compound & symmetry & system & functional & remark & result \\
\hline
Zr$_5$Zn & P4/mmm & - & r2SCAN meta-GGA & - & volume 21.8 Å³ per atom \\
Sr2Au & Fm-3m & - & HSE06 hybrid DFT & - & bulk modulus 24 GPa \\
PbSiO$_4$ & P-42$_1$m & fixed SnSiO$_4$ cell & HSE06 hybrid DFT & - & calculated smallest direct gap 2.598 eV \\
Nb$_2$VAlN$_2$ & Imm2 & - & DFT-LDA & - & calculated band gap 0.00 eV \\
Mg3In2 & P-3m1 & - & DFT (PBEsol) & - & volume 24.9 Å³ per atom \\
Mg$_2$Al$_3$GaO$_8$ & Cm & - & DFT (PBEsol) & - & lowest optical phonon at the zone centre (negative if imaginary) 90.00 cm⁻¹; mean electronic relative permittivity 3.527; long-wavelength refractive index (mean over directions) 1.878 \\
Sc2NiAg & P4/mmm & - & r2SCAN meta-GGA & - & formation energy -0.38 eV per atom \\
W$_3$Ru & Immm & - & HSE06 hybrid DFT & without LO-TO splitting & highest zone-center phonon 213 cm⁻¹ \\
W3VGeSi7 & P4mm & - & DFT (PBEsol) & - & density 9.035 g/cm³; mean distance to the nearest neighbour 2.581 Å; lattice constant a 3.192 Å; lattice constant c 15.72 Å; mean distance from the V site to its 10 nearest neighbours 2.593 Å \\
AgAu$_5$Ga$_2$ & I4/mmm & - & r2SCAN meta-GGA & - & formation energy -0.04 eV per atom \\
NaLi$_2$SeCl & I4mm & - & SCAN+rVV10 & - & formation energy -1.57 eV per atom \\
Rb$_6$Au$_4$BrCl & I4/mmm & - & HSE06 hybrid DFT & - & elastic Debye temperature 118.3 K \\